Computed values

Task: estimate the LAK result for W<sub>2</sub>AlInO<sub>8</sub> (Pmmm, #47) (remark: doubtful: it includes the strain energy of another functional's geometry).
Answer: alloy formation enthalpy from the Pmmm parent compounds WAlO<sub>4</sub> and WInO<sub>4</sub> 31.33 meV per atom